Calculated properties

Task: estimate the PET-MAD-S 1.6 (machine-learned potential) result for In2Te5 [I4/m].
Answer: second-order elastic constant C44 9.73 GPa, Poisson's ratio ν_H in the Hill approximation 0.198, longitudinal wave velocity of the polycrystalline aggregate 2.399 km s⁻¹, S-wave velocity of the polycrystalline material 1.472 km s⁻¹ and Debye temperature (elastic) 146.3 K

Task: estimate the r²SCAN result for TiPtSSe3 [P3m1] (remark: doubtful: it includes the strain energy of another functional's geometry).
Answer: enthalpy of formation -0.9 eV/atom